Calculated properties

LaY3Sc4O12 (Pm), at 600 K by DFT (r2SCAN) → phononic part of the thermal conductivity 1.8 W/m-K, lattice thermal conductivity κ_pure of isotopically pure material 1.8 W/m-K, lattice thermal conductivity at a grain size of 100 nm 1.6 W/m-K, lattice contribution to the thermal diffusivity 0.59 mm²/s, C_V per unit volume 3.10 MJ/(m³ K), heat-capacity-weighted anharmonic phonon linewidth as a percentage of frequency 7.9
nickel monosilicide (NiSi) (Pmmn, #59), T = 600 K by DFT (r2SCAN) (remark: metallic, and in good metals electrons carry most of the heat; by r2SCAN, their part is 76 W/(m K) at 300 K; the lattice part leaves out scattering by electrons, so may be too high) → phononic part of the thermal conductivity 6.9 W/m-K, lattice thermal conductivity κ_pure of isotopically pure material 7.0 W/m-K, lattice thermal conductivity at a grain size of 100 nm 5.4 W/m-K, lattice contribution to the thermal diffusivity 1.9 mm²/s, C_V per unit volume 3.54 MJ/(m³ K), heat-capacity-weighted anharmonic phonon linewidth as a percentage of frequency 3.0